First-principles data

Task: estimate the r2SCAN-D4/SMD//B3LYP-D4 with no outer waters result for the aqueous conversion of [Ti(H2O)7]⁴⁺ (capped trigonal prismatic, singlet) to [Ti(H2O)8]⁴⁺ (square antiprismatic, singlet) (mass-balanced with liquid-phase water) (remark: not checked against measurements).
Answer: standard Gibbs energy change (ΔG°, 25 °C) 2.9 kJ mol⁻¹

Task: estimate the transition-state theory on r2SCAN+rVV10 result for the reaction O-H* + SiMe3(NMe2) → O-SiMe3* + HNMe2 (SiMe3(NMe2) = (dimethylamino)trimethylsilane) on dried non-crystalline SiO2 featuring exposed, strained Si sites and free OH groups at an areal density of 1.4 nm⁻² (1.45 nm² supercell, gas pressure 10 Pa) (remark: this method missed its lab check on sticking probabilities; one patch of a glass that a learned potential made; the slab has a lower form; with estimated vibrations).
Answer: log10(net TOF / s⁻¹) at 150 °C, without competing reactions -2.5, log10(net TOF / s⁻¹) at 250 °C, without competing reactions 0.8, log10(net TOF / s⁻¹) at 350 °C, without competing reactions 1.2 and log10(net TOF / s⁻¹) at 450 °C, without competing reactions 1.0

Task: estimate the HSE06 on r2SCAN geometries result for Co_i migration in WN (Pm-3m, No. 221) (remark: a hybrid on so coarse a k-mesh is unreliable in a metal).
Answer: magnetic moment of Co at the transition state 1.89 Bohr magnetons

Q: What does DFT (PBEsol) give for the 103° (1 3 -3)/(2 0 -3) asymmetric grain boundary in C54-TiSi2 (cell setting with a < b < c) (remark: not checked against measurements)?
A: The grain boundary formation energy is 1.17 J m⁻².

Task: estimate the r2SCAN meta-GGA result for a C substitutional on O in trigonal YOF.
Answer: Bader charge on C for defect charge state q = -2 -2.10 e

Q: What does r2SCAN+rVV10 give for polar orthorhombic Hf0.5Zr0.5O2 with Ge substituting for 18.8% of the cations (fully relaxed Hf13Zr13Ge6O64 supercell, one special quasi-random structure) (remark: the polar phase is strongly distorted; the cell is held, and may deform if free)?
A: The Born effective charge Z* of Ge (average) is 4.36 e, the Born effective charge Z* of Hf (average) is 5.25 e, the Born effective charge Z* of Zr (average) is 5.29 e and the Born effective charge Z* of O (average) is -2.55 e.

Task: estimate the rev-vdW-DF2 result for an ordered monolayer of the alkene C14H12 (Si-H* + R-CH=CH2 → Si-CH2CH2R*, R = biphenyl-4-yl) on H/Si(100)-(2×1) (1 H on each dimer atom) (grafting density 3.38 molecules/nm², 2 per simulation cell) (remark: not checked against measurements).
Answer: ΔE_rxn per molecule (vs uncoated surface + gas, negative if favourable) -1.94 eV and reaction energy per unit area relative to the uncoated surface and gas-phase molecules (negative = favorable) -6.6 eV/nm²

Q: What does B2GP-PLYP-D3(BJ)//ωB97X-D3(BJ) give for the gas-phase dissociative electron attachment e⁻ + ZrF4(NCMe) → ZrF3(NCMe)⁻ (rearranged) + F (NCMe: acetonitrile) (remark: not checked against measurements)?
A: The thermodynamic threshold energy at 0 K is 4.25 eV.